Formula  Space group  Theory  Result
LaPtSi  I41md  DFT (r2SCAN)  Si 3p orbital occupancy per atom 2.9; occupied Si 3p band center relative to the Fermi level -2.79 eV
AlPdTh  P$\bar{6}$2m  DFT (r2SCAN)  Th 6d orbital occupancy per atom 2.8; occupied Th 6d band center relative to the Fermi level -2.55 eV; Th 5f orbital occupancy per atom 0.5; occupied Th 5f band center relative to the Fermi level -1.93 eV; Pd 4d orbital occupancy per atom 9.1; occupied Pd 4d band center relative to the Fermi level -4.03 eV
Ba3Pt4In4  Immm  DFT (r2SCAN)  In 5p orbital occupancy per atom 2.2; occupied In 5p band center relative to the Fermi level -2.88 eV
C16H12O5  P-1  r2SCAN+rVV10  C 2p orbital occupancy per atom 2.7; occupied C 2p band centre relative to the VBM -5.15 eV; H 1s orbital occupancy per atom 0.7; occupied H 1s band centre relative to the VBM -5.60 eV; O 2p orbital occupancy per atom 4.5; occupied O 2p band centre relative to the VBM -3.95 eV
PtNiGe$_{2}$  Pmn2$_{1}$  DFT (r2SCAN)  Ge 4p orbital occupancy per atom 2.8; occupied Ge 4p band center relative to the Fermi level -4.42 eV
Cs$_{3}$V$_{4}$O$_{14}$Te$_{2}$Cl  Pnnm  r2SCAN+U  Cs 5p orbital occupancy per atom 6.0; occupied Cs 5p band centre relative to the VBM -7.38 eV; V 3d orbital occupancy per atom 3.0; occupied V 3d band centre relative to the VBM -4.11 eV; Te 5s orbital occupancy per atom 1.3; occupied Te 5s band centre relative to the VBM -9.28 eV
EuHgPb  P63mc  DFT (r2SCAN)  Eu 5d orbital occupancy per atom 1.7; occupied Eu 5d band center relative to the Fermi level -3.20 eV; Eu 4f orbital occupancy per atom 6.9; occupied Eu 4f band center relative to the Fermi level -0.51 eV; Hg 5d orbital occupancy per atom 9.9; occupied Hg 5d band center relative to the Fermi level -7.93 eV
Ti4Ni2C  Fd-3m  DFT (r2SCAN)  Ti 3d orbital occupancy per atom 2.9; occupied Ti 3d band center relative to the Fermi level -2.06 eV; Ni 3d orbital occupancy per atom 8.8; occupied Ni 3d band center relative to the Fermi level -2.48 eV; C 2p orbital occupancy per atom 3.4; occupied C 2p band center relative to the Fermi level -3.48 eV
Zn$_{3}$PdZr$_{3}$  Imm2  DFT (r2SCAN)  Zr 4d orbital occupancy per atom 3.3; occupied Zr 4d band center relative to the Fermi level -1.68 eV; Pd 4d orbital occupancy per atom 9.3; occupied Pd 4d band center relative to the Fermi level -3.56 eV; Zn 3d orbital occupancy per atom 9.9; occupied Zn 3d band center relative to the Fermi level -7.26 eV
C$_{14}$H$_{24}$Cl$_{2}$N$_{4}$O$_{10}$  P$\bar{1}$  r2SCAN+rVV10  N 2p orbital occupancy per atom 3.6; occupied N 2p band centre relative to the VBM -4.91 eV; Cl 3p orbital occupancy per atom 1.4; occupied Cl 3p band centre relative to the VBM -7.24 eV
InRb$_{2}$CsAs$_{2}$  Ibam  r2SCAN+rVV10  In 5p orbital occupancy per atom 1.8; As 4s orbital occupancy per atom 1.7; occupied As 4s band centre relative to the VBM -9.38 eV; As 4p orbital occupancy per atom 4.3; occupied As 4p band centre relative to the VBM -1.09 eV
Tl2Ni3PdSe6  P-3m1  DFT (r2SCAN)  Tl 6s orbital occupancy per atom 1.9; occupied Tl 6s band centre relative to the VBM -5.44 eV; Tl 6p orbital occupancy per atom 1.2; Ni 3d orbital occupancy per atom 8.7; occupied Ni 3d band centre relative to the VBM -1.89 eV; Pd 4d orbital occupancy per atom 8.7